Calculations on Ba3AlS4Cl (space group Pnma) with G0W0 with the Bethe-Salpeter equation (from r2SCAN) (remark: estimated for the indirect exciton, with the direct one at 4.73 eV) yield a theoretical optical gap by G0W0 and the Bethe-Salpeter equation of 4.61 eV.
Calculations on Mg<sub>2</sub>ZnTe<sub>3</sub> (space group Cc) with G0W0 with the Wannier-Mott model (from r2SCAN) (remark: with the binding by the Wannier-Mott model) yield a theoretical optical gap by G0W0 and the Bethe-Salpeter equation of 3.48 eV and an energy of the lowest direct exciton by G0W0 and the Bethe-Salpeter equation of 3.48 eV.
With G0W0 with the Wannier-Mott model (from r2SCAN), we obtain for SnGeO4 (space group Cmmm) (remark: with the binding by the Wannier-Mott model) a theoretical optical gap by G0W0 and the Bethe-Salpeter equation of 3.35 eV and an energy of the lowest direct exciton by G0W0 and the Bethe-Salpeter equation of 3.35 eV.